LaY2Ag3 (#123) by LDA → D(E) averaged from about 0.4 eV below to about 0.4 eV above E_F 0.922 states/eV per atom
Ba2IrBiN (#123), Ru(Ir), 1 in 6 by optPBE-vdW → D(E) averaged from about 0.4 eV below to about 0.4 eV above E_F 0.473 states/eV per atom
bcc Sr(111), 8.1 Å film by PBEsol+D3(BJ) (remark: doubtful: it includes the strain energy of another functional's geometry) → E_surf 0.57 J m-2
NbW2S3TeSe2 (Cm) by MACE-MPA-0 (machine-learned potential) (remark: doubtful: it includes the strain energy of another functional's geometry) → E_form -0.67 eV per atom
HfPt2S3Se3 (P3m1), neutral S vacancy (site 1 of 3), 36-atom cell, from the pure elements by r2SCAN-L (remark: doubtful: it includes the strain energy of another functional's geometry) → defect formation enthalpy ΔH_f 1.97 eV
BaPd5Au7 (C2), neutral Au vacancy (next to 7 Au, 1 Ba and 6 Pd), 26-atom cell by PBEsol → D(E) averaged from about 0.4 eV below to about 0.4 eV above E_F 0.534 states/eV per atom
Mg2GeSiO6 (P21/c), (010) surface, 5.0 Å film by r2SCAN → E_vac − E_CBM 2.99 eV
NiCu2Al2, (010) film, about 7 Å thick ({001} on the underlying tetragonal axes), with Ga for the outermost Al by PBEsol → electron work function 4.58 eV
Nb2Sn3(010) (#64), 10.1 Å film by PBEsol → E_surf 1.22 J m-2
HfSbTe(100) (#71), 5.8 Å film by r2SCAN → E_surf 0.98 J m-2
BaLa2Se3 (P-3m1), S substituting for Se (next to 3 Ba and 3 La), 1 in 12 by r2SCAN+SOC → D(E) averaged from about 0.4 eV below to about 0.4 eV above E_F 0.452 states/eV per atom
Sr2BiF2(101) (#139), 15.5 Å film by rev-vdW-DF2 (remark: doubtful: it includes the strain energy of another functional's geometry) → E_surf 0.72 J m-2
Ti5WCo4(110) (#123), 6.4 Å film by r2SCAN+rVV10 → electron work function 4.46 eV
IrPd3Ge2Si2 (#6), As(Ge) (site 2 of 2), 25% As by LDA → D(E) averaged from about 0.4 eV below to about 0.4 eV above E_F 0.292 states/eV per atom
ScRhCu4 (#216), neutral Sc(Cu), 24-atom cell, from the pure elements by MACE-MPA-0 (machine-learned potential) → defect formation enthalpy ΔH_f -0.02 eV
thiospinel NiCo2S4, neutral V(Ni), 28-atom cell by r2SCAN → mean radial displacement of the defect's first coordination shell (positive outward) 0.026 Å, maximum host-atom displacement 0.032 Å
KTlInTiCl6 (#146) by LDA → D(E) averaged from about 0.4 eV below to about 0.4 eV above E_F 0.430 states/eV per atom, spin polarisation near the Fermi level 87.74 %, maximum spin magnetic moment on a single atom 0.828 μB
Ba2GeNAs (P21/m), (010) surface, 4.2 Å film by HSE12 → E_vac − E_CBM 2.03 eV
Mg5Rh6Te (#65) by PBEsol → D(E) averaged from about 0.4 eV below to about 0.4 eV above E_F 0.294 states/eV per atom, arithmetic mean of the Voigt and Reuss shear moduli 80.38 GPa, Young's modulus E in the Hill approximation 202.4 GPa, Hill-averaged Poisson ratio 0.259, longitudinal acoustic velocity (polycrystalline average) 5.537 km/s, speed of sound (shear waves, polycrystal) 3.156 km/s
InGaAl3P5(100) (#44), 7.8 Å film by HSE06 → E_surf 0.88 J m-2
SrCo2GeP (#107), neutral Co(i), 25-atom cell by r2SCAN → maximum host-atom displacement 0.529 Å
RhNiPt3 (#8) by PBEsol+DMFT → max. long-lived d moment (PM state) 0.383 μB, maximum instantaneous local moment of a d shell 1.291 μB, mass enhancement m*/m 1.426
Zn2OS (I-42d), (110) surface, 3.5 Å film by SevenNet-0 (machine-learned potential) → E_surf 0.36 J m-2
V4W5(001) (#12), 19.5 Å film by r2SCAN → mean distance to the closest neighbouring atom 2.605 Å, distance between the top and bottom atomic planes of the slab 18.60 Å, minimum distance between any two atoms 2.509 Å
HfTiSe4 (#12), sheet, 1 layer by LDA → electron work function 5.56 eV
Ca2ZrO4(100) (#55), 5.7 Å film by HISS → calculated minimum vertical band gap 3.710 eV
MnFe3CoPd2Ni (C2/m) by HISS (remark: doubtful: the run may have ended in a false, metastable or unconverged electronic or spin state) → D(E) averaged from about 0.4 eV below to about 0.4 eV above E_F 0.199 states/eV per atom, spin polarisation near the Fermi level -19.02 %
Nb6RhAu (#200), neutral Rh(Au), 32-atom cell, from the pure elements by SevenNet-0 (machine-learned potential) → defect formation enthalpy ΔH_f -0.76 eV
RbTlS (#12) by HSE06 → calculated width of the largest electronic gap close to E_F 2.128 eV, calculated highest occupied to lowest unoccupied eigenvalue gap 2.128 eV
V2Sn3S10 (#12) by rVV10 → D(E) averaged from about 0.4 eV below to about 0.4 eV above E_F 0.386 states/eV per atom, spin polarisation near the Fermi level 54.99 %, arithmetic mean of the Voigt and Reuss shear moduli 20.60 GPa, Young's modulus E in the Hill approximation 52.50 GPa, maximum spin magnetic moment on a single atom 0.953 μB, Hill-averaged Poisson ratio 0.274
Pd8AgZn2(100) (#12), 13.1 Å film by PBEsol → D(E) averaged from about 0.2 eV below to about 0.2 eV above E_F 0.840 states/eV per atom
NbCrSi(10-10) (#189), 5.7 Å film by PBEsol+DMFT → max. long-lived d moment (PM state) 2.193 μB, maximum instantaneous local moment of a d shell 2.887 μB